DFT results

formula  space group  case  theory  remark  result
Ge(100)-(2×1) with two H atoms per dimer, one at each end  -  F atom (in ClFH; bonded to Cl) of reacted ClF3 (split into ClF (on H) and 2 × F (on Ge)), surface coverage 0.78 nm⁻²  PBEsol ΔSCF on r2SCAN+rVV10 geometries  not checked against measurements; other products may be lower; less sure, as electrons probably drifted into a level that the hole pulls down  F 1s binding energy shift with respect to the mean F bonded to Cl in the free ClF₃ molecule (3 atoms) -6.26 eV
4H-CSi  P6₃mc  vanadium-for-C substitution, at the 2a Wyckoff position with 4 Si nearest neighbours, average distance 1.89 Å  DD-RSH-CAM  -  shortest V–C separation, defect charge 0 2.18 angstrom; displacement of V from the lattice site in charge state 0 1.25 angstrom
rutile O₂Ti  P4₂/mnm  Rh-for-Ti substitution  DFT-HSE06  a charge may not be stable; less sure for a partly filled d or f shell; the host's gap is unsure  (0/+) donor level above the valence band 0.82 eV; (0/+) donor level below the conduction band 2.60 eV
wurtzite AlN  P6₃mc  Co-for-Al substitution, charge +1, spin 5/2, about C3v symmetry, nucleus: Co with 4 N at 1.90 Å, part of the defect and with the most spin  DD-PBE0 on HSE06 geometries  transition-metal guests' couplings missed their lab check; the orbital term is left out, and may be large  isotropic hyperfine coupling constant of ⁵⁹Co -138 MHz; ⁵⁹Co dipolar hyperfine term A_dip (A∥ = A_iso + 2A_dip) 0.83 MHz
wurtzite GaN  -  Fe–B defect pair (Fe(Ga)–B(Ga)), charge 0, spin 5/2, about C1 symmetry, nucleus: N with 3 Ga at 1.95 Å and 1 Fe at 1.96 Å, 1.96 Å from the atom with the most spin  r2SCAN on HSE06 geometries  in a test radical the isotropic part was over 25% off the all-electron value  ¹⁴N isotropic hyperfine coupling constant 6.62 MHz; axial part b of the ¹⁴N hyperfine interaction (A∥ = a_iso + 2b) 1.06 MHz
Al₂O₃/Al₀.₂₅Ga₀.₇₅N(0001)  -  O vacancy (charge +1; spin moment 1 μB; 3.0 Å into the amorphous Al2O3 from the interface at the Ga face (0001) of Al0.25Ga0.75N; nearest its centre are Al at 2.0 Å, Al at 2.2 Å and O at 2.2 Å) in a stack  PBEsol on HSE06 geometries  atoms' shifts narrowly missed their lab check; one small model of the interface; the glass has partly ordered  defect-induced initial-state Al 2p CLS of a single atom at 3.1 Å from the centre of the defect 0.31 eV; defect-induced initial-state Al 2p CLS of a single atom at 3.3 Å from the centre of the defect 0.49 eV
clean Cu(100)  -  ordered monolayer of the sulfonic acid C6H6O3S (R-SO3H → RSO3* + ½ H2, R = phenyl), grafting density 3.94 molecules/nm², 2 per simulation cell  rev-vdW-DF2  this kind of calculation missed its lab check; such tilts were far too large  average tail tilt angle from the surface normal 11 °
bilayer of GaSe-type GaInS2 (S-Ga-In-S from the bottom) on SnS2 in AbC BccB stacking  -  bottom-up stacking notation, uppercase anions, strained into a commensurate 1×1 cell  HSE06 on r2SCAN+rVV10 geometries  not checked against measurements  computed electronic band gap 1.68 eV
hydroxylated (010) surface of β-Ga₂O₃ with terminal and bridging OH densities of 5.8 and 5.8 nm⁻², respectively  -  reaction O-SnMe(NMe2)2* + H2O → O-SnMe(NMe2)(OH)* + HNMe2 (co-reactant's ligand exchange; following O-H* + SnMe(NMe2)3 → O-SnMe(NMe2)2* + HNMe2; the grafted Sn is bonded to one O and one OH of the surface), periodic surface cell, 1.37 nm²  rev-vdW-DF2//r2SCAN+rVV10  r2SCAN+rVV10 missed its lab check on barriers; a higher saddle may lie on the way; the barrier may be largely the molecule's release from another site  barrier height referenced to the adsorbed state 0.70 eV; transition state energy with respect to the isolated reactants 0.01 eV; reverse barrier height with respect to the products in their adsorbed state 0.60 eV
Si-Si cleavage by HF₂⁻(aq) in SiGe modeled as the Si(OH)₃-Si(SiH₃)(GeH₃)₂ cluster  -  3 additional explicit H₂O, etchant at 1 mol L⁻¹, associative reaction path  r2SCAN-D4/SMD//B3LYP-D4  this method missed its lab check; the change with temperature is unreliable  log10 of the per-bond transition state theory rate in s⁻¹ at 80 °C in 1 M etchant 3.8
reaction Hf(NH3)CpCl* → HfCpCl* + NH3* on Hf/N-terminated HfN(100)  -  -  optB88-vdW//rev-vdW-DF2  the same calculation in rev-vdW-DF2 missed its lab check  activation energy from the adsorbed reactant 0.18 eV
decomposition of NiF₂* into NiF* and F* over Ni/Si-terminated NiSi(010) (lattice constants ordered b < a < c)  -  -  optB88-vdW//rev-vdW-DF2  the same calculation in rev-vdW-DF2 missed its lab check  activation energy from the adsorbed reactant 0.10 eV